Simulation summary

Q: What does PBEsol give for Zn at the fcc Cu Σ13 (320)[001] symmetric tilt boundary (one solute per 0.69 nm² of boundary area) (remark: only its sign in r2SCAN was checked against measurements)?
A: The Rice-Wang change in cleavage work per impurity atom (negative when embrittling), impurity at its minimum-energy site on either cleaved surface is -0.16 eV.

Task: estimate the PBEsol result for Nb at the Σ17 (530)[001] symmetric tilt grain boundary in bcc Mo (one solute atom per 0.87 nm²) (remark: only its sign in r2SCAN was checked against measurements).
Answer: Rice-Wang ΔW_sep per solute, no solute migration to a better surface site after cleavage (< 0 embrittling) 0.04 eV

Task: estimate the PBEsol result for C-doped Σ13 (31-40)[0001] symmetric tilt grain boundary in hcp Ru (one solute per 0.83 nm² of boundary area) (remark: only its sign in r2SCAN was checked against measurements).
Answer: Rice-Wang change in cleavage work per impurity atom (negative when embrittling), impurity at its minimum-energy site on either cleaved surface -0.31 eV

Q: What does r2SCAN give for Ag at the Σ5 (310)[001] symmetric tilt grain boundary in fcc Rh (one solute atom per 0.91 nm²) (remark: only its sign was checked against measurements)?
A: The Rice-Wang change in cleavage work per impurity atom (negative when embrittling), impurity at its minimum-energy site on either cleaved surface is -0.93 eV and the work of separation with solute minus that without, per area (solute at the most stable site of either fracture surface) is -0.16 J/m^2.

Task: estimate the PBEsol result for interstitial O at the coincidence interface of C54 TiSi2(001) with Ru(0001) (0.79 nm²/solute atom, surface cells 1:3, twist θ = 29.9°, ε(Ru) = 2% and 1.4%, a < b < c) (remark: the same calculation in r2SCAN missed its lab check; an idealized interface, with no sites tried inside the Ru; the conductor would break within itself first).
Answer: free-surface minus interface segregation energy per solute atom (Rice-Wang, negative = embrittling), with the solute on the Ru fracture surface -1.57 eV

Q: What does r2SCAN give for Pd at the Cu/TaN coincidence phase boundary, (111) plane of Cu against the N-terminated (0001) plane of WC-type TaN (areal solute density 1/0.66 nm⁻², commensurate 4:3 surface cells, θ = 30°, ε(TaN) = -0.6%, -0.6%) (remark: this method missed its lab check; an idealized interface, with no sites tried inside the TaN; the fracture surfaces are metastable)?
A: The free-surface minus interface segregation energy per solute atom (Rice-Wang, negative = embrittling), with the solute on the Cu fracture surface is -0.16 eV and the solute-induced change in work of separation, with the solute on the Cu side after fracture is -0.04 J/m^2.

Task: estimate the PBEsol result for S substituting for Sc at the Σ11 (113)[1-10] symmetric tilt grain boundary in L12 Al3Sc (one solute atom per 1.11 nm²) (remark: not checked against measurements).
Answer: Rice-Wang change in cleavage work per impurity atom (negative when embrittling), impurity at its minimum-energy site on either cleaved surface -1.77 eV